First-principles data

formula, case, functional, remark, result
α-cristobalite SiO2(101) with 4.9 single silanols per nm², "reaction O-Sb(OEt)2* + H → O-Sb(OEt)(OCHMe)* + H2 (hydrogen abstraction by a radical; following O-H* + Sb(OEt)3 → O-Sb(OEt)2* + EtOH; the grafted Sb is bonded to one O of the surface), 1.63 nm² cell", transition-state theory on HSE06-D3(BJ)//r2SCAN+rVV10, not checked against measurements, log10 of the reaction rate per free site in s⁻¹ from the gas at 1 Torr and 100 °C 5.0; log10 of the reaction rate per free site in s⁻¹ from the gas at 1 Torr and 200 °C 5.1; log10 of the reaction rate per free site in s⁻¹ from the gas at 1 Torr and 300 °C 5.1; log10 of the reaction rate per free site in s⁻¹ from the gas at 1 Torr and 400 °C 5.2
SnF₄ (001), "ligand transfer F* + GeCl4 → Cl* + GeFCl3, which hands Cl to a top Sn atom (originally bonded to 6 F), periodic surface cell, 1.65 nm² in area", transition-state theory on rev-vdW-DF2//r2SCAN+rVV10, r2SCAN+rVV10 missed its lab check on barriers, "log10 of the reaction rate per free site (s⁻¹) from the gas at 1 Torr and 150 °C -7.5; log10 of the reaction rate per free site (s⁻¹) from the gas at 1 Torr and 250 °C -6.0; log10 of the reaction rate per free site (s⁻¹) from the gas at 1 Torr and 350 °C -4.9; log10 k (k in s⁻¹) at 150 °C, starting from the adsorbed state 1.6; log10 k (k in s⁻¹) at 250 °C, starting from the adsorbed state 3.5; log10 k (k in s⁻¹) at 350 °C, starting from the adsorbed state 4.8"
3C-SiC(001)-2×1 with H on all other surface sites, "reaction SiCl3CH3(g) → SiCl2CH3* + Cl* (dissociative adsorption) at the two atoms of one dimer (bare Si and bare Si), slab model with a 1.52 nm² lateral cell", transition-state theory on RPBE//r2SCAN+rVV10, r2SCAN+rVV10 missed its lab check on barriers, log10 of the reaction rate per free site in s⁻¹ from the gas at 1 Torr and 1100 °C -1.8; log10 of the reaction rate per free site in s⁻¹ from the gas at 1 Torr and 1350 °C -1.3; log10 of the reaction rate per free site in s⁻¹ from the gas at 1 Torr and 1600 °C -0.9
bare GaSb(110) surface, "reaction Sb(CH3)3(g) → Sb(CH3)2* + CH3* (dissociative adsorption; Sb(CH3)2 goes to the Sb atom and CH3 to the Ga atom) at two bonded surface atoms (bare Ga and bare Sb), slab model with a 1.58 nm² lateral cell", transition-state theory on RPBE//r2SCAN+rVV10, r2SCAN+rVV10 missed its lab check on barriers; a higher saddle may lie on the way, log10 of the reaction rate per free site in s⁻¹ from the gas at 1 Torr and 400 °C -11.9; log10 of the reaction rate per free site in s⁻¹ from the gas at 1 Torr and 550 °C -9.4; log10 of the reaction rate per free site in s⁻¹ from the gas at 1 Torr and 700 °C -7.7
InN(0001) surface with spectator H adatoms away from the reaction site, "reaction H2O(g) + C2H5* → OH* + C2H6(g) (exchange with a surface group; the molecule's H atom bonds to the surface group's C atom, and the rest of the molecule stays on the surface) at a surface In atom, 75% H coverage of the top-layer atoms, H bonded to a neighbouring In, lateral cell area 1.30 nm²", transition-state theory on RPBE//r2SCAN+rVV10, not checked against measurements, "log10 of the reaction rate per free site in s⁻¹ from the gas at 1 Torr and 400 °C 0.6; log10 of the reaction rate per free site in s⁻¹ from the gas at 1 Torr and 550 °C 1.0; log10 of the reaction rate per free site in s⁻¹ from the gas at 1 Torr and 700 °C 1.2; log10 k (s⁻¹) for barrier crossing from the adsorbed state, 400 °C 7.2; log10 k (s⁻¹) for barrier crossing from the adsorbed state, 550 °C 8.2; log10 k (s⁻¹) for barrier crossing from the adsorbed state, 700 °C 8.9"
"slab of Si₀.₅Ge₀.₅(100) with OH and H bonded to the Si and Ge atoms of each dimer, respectively, on alternating sides of the row", "etch step (*Ge)2(*GeH)Si(OH) + HF(g) → (*Ge)(*GeH)SiF(OH) + *GeH (HF breaking the Si-Ge back bond), fourfold-coordinated Si, initially 1.66 Å from O and 2.38/2.39/2.46 Å from its Ge neighbors, 2.38 Å bond dissociates, 1.22 nm² simulation cell", transition-state theory on RPBE//r2SCAN+rVV10, r2SCAN+rVV10 missed its lab check on barriers; one random arrangement of the alloy, log10 of the reaction rate per free site in s⁻¹ from the gas phase at 1 Torr and 25 °C -19.6; log10 of the reaction rate per free site in s⁻¹ from the gas phase at 1 Torr and 250 °C -10.1; log10 of the reaction rate per free site in s⁻¹ from the gas phase at 1 Torr and 600 °C -4.9; log₁₀ of the surface reaction rate constant k (s⁻¹) from the adsorbed state at 25 °C -14.3; log₁₀ of the surface reaction rate constant k (s⁻¹) from the adsorbed state at 250 °C -2.6; log₁₀ of the surface reaction rate constant k (s⁻¹) from the adsorbed state at 600 °C 3.6
"β-phase Ga₂O₃(010) surface after hydroxylation, with areal densities of 5.8 nm⁻² for terminal OH and 5.8 nm⁻² for bridging OH", "reaction O-H* + GaI3 → O-GaI2* + HI (first ligand exchange), slab model with a 1.37 nm² lateral cell", transition-state theory on r2SCAN+rVV10, this method missed its lab check on barriers; a lower path may exist, "log10 of the reaction rate per free site in s⁻¹ from the gas at 1 Torr and 400 °C 1.8; log10 k (s⁻¹) for barrier crossing from the adsorbed state, 100 °C -6.5; log10 k (s⁻¹) for barrier crossing from the adsorbed state, 200 °C -2.5; log10 k (s⁻¹) for barrier crossing from the adsorbed state, 300 °C 0.1; log10 k (s⁻¹) for barrier crossing from the adsorbed state, 400 °C 2.0"
bare Pd(111), "reaction N2H4 → NHNH2* + H* (dissociative adsorption), 1.05 nm² cell", transition-state theory on RPBE//r2SCAN+rVV10, r2SCAN+rVV10 missed its lab check on barriers; its electronic state is in doubt, "log10 of the reaction rate per free site in s⁻¹ from the gas at 1 Torr and 300 °C -4.2; log10 of the reaction rate per free site in s⁻¹ from the gas at 1 Torr and 400 °C -3.4; log10 k (s⁻¹) for barrier crossing from the adsorbed state, 100 °C 2.0; log10 k (s⁻¹) for barrier crossing from the adsorbed state, 200 °C 4.3; log10 k (s⁻¹) for barrier crossing from the adsorbed state, 300 °C 5.8; log10 k (s⁻¹) for barrier crossing from the adsorbed state, 400 °C 6.9"